ScNi<sub>6</sub>Zn<sub>6</sub> in Immm, #71 by DFT-r2SCAN => magnetization M 0.00 μ_B/atom
tetrapotassium cadmium hexachloride (K<sub>4</sub>CdCl<sub>6</sub>) in R-3c, #167 by r²SCAN+rVV10 => magnetization M 0.00 μ_B/atom
YCuTeSe in P21/c by r²SCAN+rVV10 => magnetization M 0.00 μ_B/atom
Pb3O2Br2 in Pnma by DFT-r2SCAN => magnetization M 0.00 μ_B/atom
monoclinic lithium zirconium oxide by DFT-r2SCAN => magnetization M 0.00 μ_B/atom
TaNbN in P4/nmm by DFT-r2SCAN => magnetization M 0.00 μ_B/atom
VPd<sub>2</sub> in Immm, #71 by DFT-r2SCAN => magnetization M 0.00 μ_B/atom
HfBeBi in P4/nmm by r²SCAN+rVV10 (remark: the magnetic order is undecided) => magnetization M 0.11 μ_B/atom
Tb<sub>2</sub>NiAs<sub>2</sub> in P6<sub>3</sub>/mmc, #194 by DFT-r2SCAN (remark: 4f moments left out) => magnetization M 0.00 μ_B/atom
ScGa in Pm-3m, #221 by DFT-r2SCAN => magnetization M 0.00 μ_B/atom
Ti<sub>9</sub>C<sub>4</sub>O<sub>2</sub> in P-3c1, #165 by DFT-r2SCAN (remark: the magnetic order is undecided) => magnetization M 0.05 μ_B/atom
PrMnO4 in I41/amd by r²SCAN+rVV10 (remark: 4f moments left out) => magnetization M 0.00 μ_B/atom
Hg3O(AsO4) in P21/c by DFT-r2SCAN => magnetization M 0.00 μ_B/atom
Ca<sub>2</sub>Zn<sub>6</sub>Al in P-3m1, #164 by r²SCAN+rVV10 => magnetization M 0.00 μ_B/atom
epsilon1-tricopper germanide by DFT-r2SCAN => magnetization M 0.00 μ_B/atom
Co<sub>5</sub>Si in Pmmn, #59 by DFT-r2SCAN => magnetization M 1.37 μ_B/atom